- α-cristobalite SiO2(101) with 4.9 single silanols per nm², surface O atom (bonded to Si, and to Al of the adsorbate; 0.4 Å below the adsorbate-free surface's top heavy atom) beside the adsorbed product of the step O-AlCl2* + NH3 → O-AlCl(NH2)* + HCl (earlier: AlCl3 monomer binds at O-H and loses Cl as HCl), coverage 0.61 per nm²: PBEsol ΔSCF on r2SCAN+rVV10 geometries (remark: its lab check passed, but had no case like this; the product may have lower forms) EB(O 1s) (adsorbate-free surface E_vac = 0, calibrated to one experimental line) 537.06 eV, O 1s core-level shift with respect to the substrate line -0.88 eV